Computed values

Q: What does TM give for an As-on-Bi substitution in InBi (#129) (substituted fraction x = 1/16)?
A: The density of states within about 0.4 eV of the Fermi level is 0.339 states/eV per atom.

Q: What does rev-vdW-DF2 give for Ti₆Ga₂N (#123)?
A: The density of states within about 0.4 eV of the Fermi level is 1.079 states/eV per atom.

Q: What does HSEsol give for a neutral Zr interstitial in HfZrCS (P63mc) (32-atom cell)?
A: The density of states within about 0.4 eV of the Fermi level is 0.245 states/eV per atom.

Task: estimate the vdW-DF-C09 result for a Cl-on-O substitution (site 2 of 8) in MgNb₃O₈ (#8) (12.5% Cl doping).
Answer: density of states within about 0.4 eV of the Fermi level 0.365 states/eV per atom

Task: estimate the WC result for Sc₂FeCo₃ (#166).
Answer: density of states within about 0.4 eV of the Fermi level 1.027 states/eV per atom, spin polarisation near the Fermi level -36.36 % and largest spin moment on one atom 2.252 μB

Task: estimate the DFT (r2SCAN) result for the neutral Ta vacancy (site 2 of 3) in Ta₃Nb₂TiC₆ (#1) (24-atom host supercell).
Answer: density of states within about 0.4 eV of the Fermi level 0.261 states/eV per atom

Task: estimate the DFT (LDA) result for Br substituting for S (site 2 of 3) in Ta2PdS6 (C2/m) (1 in 18).
Answer: density of states within about 0.4 eV of the Fermi level 0.172 states/eV per atom

Task: estimate the DFT (r2SCAN) result for Mg₉GaSn₂ (#123).
Answer: density of states within about 0.4 eV of the Fermi level 0.360 states/eV per atom

Task: estimate the DFT (PBEsol) result for Hf₇TiC₂N₂ (#25).
Answer: density of states within about 0.4 eV of the Fermi level 0.511 states/eV per atom

Task: estimate the DFT (r2SCAN) result for the neutral vanadium vacancy in Nb₄VSi₃ (#15) (32-atom host supercell).
Answer: density of states within about 0.4 eV of the Fermi level 0.597 states/eV per atom

Q: What does r²SCAN+SOC give for Sn substituting for Si in La2Fe2GeSi (P4mm) (1 in 4)?
A: The density of states within about 0.4 eV of the Fermi level is 0.835 states/eV per atom.

Q: What does DFT (PBEsol) give for the neutral Sn vacancy in CaLa₂SnN (#123) (30-atom host supercell)?
A: The density of states within about 0.4 eV of the Fermi level is 0.607 states/eV per atom.

Q: What does HSEsol give for an In-on-Pd substitution (11-fold site) in Ca₂Pd₆Ga (#12) (substituted fraction x = 1/24)?
A: The density of states within about 0.4 eV of the Fermi level is 0.250 states/eV per atom.

Q: What does rSCAN give for neutral N in an interstitial position in Nb₄AlB (#124) (24-atom host supercell)?
A: The density of states within about 0.4 eV of the Fermi level is 0.490 states/eV per atom.

Task: estimate the hybrid DFT (HSE06) result for Ti₂MoGa₂ (#127).
Answer: density of states within about 0.4 eV of the Fermi level 0.474 states/eV per atom

Q: What does DFT (PBEsol) give for IrCoSi (#129)?
A: The density of states within about 0.4 eV of the Fermi level is 1.117 states/eV per atom.

Q: What does SG4 give for a neutral Mg vacancy (site 3 of 5) in Mg14InGa (P4/mmm) (64-atom cell) (remark: doubtful)?
A: The density of states within about 0.4 eV of the Fermi level is 0.388 states/eV per atom.

Task: estimate the WC result for a Ge-on-Al substitution (site 1 of 4) in Mg₃LaAl₈ (#156) (12.5% Ge doping).
Answer: density of states within about 0.4 eV of the Fermi level 0.458 states/eV per atom

Q: What does HSE12s give for a W-on-Nb substitution (site 1 of 2) in ZrNb₂VN₄ (#25) (substituted fraction x = 1/8)?
A: The density of states within about 0.4 eV of the Fermi level is 0.263 states/eV per atom.

Task: estimate the GFN1-xTB (tight binding) result for a Sb-on-Nb substitution in 1T-NbSe₂ (#164) (substituted fraction x = 1/9) (remark: doubtful: it relaxed to a cell whose proportions differ from the given one's by over 8%).
Answer: density of states within about 0.4 eV of the Fermi level 0.900 states/eV per atom

Q: What does DFT (r2SCAN) give for Sc₄RhPd₃ (#123)?
A: The density of states within about 0.4 eV of the Fermi level is 0.615 states/eV per atom.

Q: What does DFT (r2SCAN) give for V14WMo (Cmmm)?
A: The density of states within about 0.4 eV of the Fermi level is 1.396 states/eV per atom.

Task: estimate the DFT (LDA) result for Ta₃B₂ (#127).
Answer: density of states within about 0.4 eV of the Fermi level 0.288 states/eV per atom

Task: estimate the mBEEF result for SrGeS3 (Pm-3m).
Answer: density of states within about 0.4 eV of the Fermi level 0.481 states/eV per atom

Q: What does GFN1-xTB (tight binding) give for Ge5Si3C6 (Cm)?
A: The density of states within about 0.4 eV of the Fermi level is 0.110 states/eV per atom.

Q: What does DFT (PBEsol) give for the neutral La vacancy (site 4 of 4) in CaLa₉Y₂ (#123) (24-atom host supercell)?
A: The density of states within about 0.4 eV of the Fermi level is 1.521 states/eV per atom.

Q: What does DFT (PBEsol) give for Ca2Cu4GeAs3 (P-4m2)?
A: The density of states within about 0.4 eV of the Fermi level is 0.272 states/eV per atom.

Q: What does hybrid DFT (HSE06) give for a Na-on-Hf substitution (site 3 of 3) in Hf₅TaC₄N₂ (#164) (substituted fraction x = 1/15)?
A: The density of states within about 0.4 eV of the Fermi level is 0.155 states/eV per atom.

Q: What does DFT (LDA) give for a Mo-on-Nb substitution (site 1 of 2) in Nb₃S₄ (#164) (substituted fraction x = 1/12)?
A: The density of states within about 0.4 eV of the Fermi level is 0.349 states/eV per atom.

Task: estimate the WC result for Fe substituting for Ge in AgGeSiP3 (Cm) (16.7% Fe).
Answer: density of states within about 0.4 eV of the Fermi level 0.201 states/eV per atom, spin polarisation near the Fermi level -2.38 %, net spin moment of the cell 1.215 μB and largest spin moment on one atom 0.935 μB

Task: estimate the DFT (PBEsol) result for a Nb-on-Hf substitution (8-fold site) in Hf₅Ge₃ (#193) (substituted fraction x = 1/20).
Answer: density of states within about 0.4 eV of the Fermi level 0.502 states/eV per atom

Q: What does TM give for a Re-on-Pd substitution in L12 PdCu₃ (substituted fraction x = 1/8)?
A: The density of states within about 0.4 eV of the Fermi level is 0.505 states/eV per atom.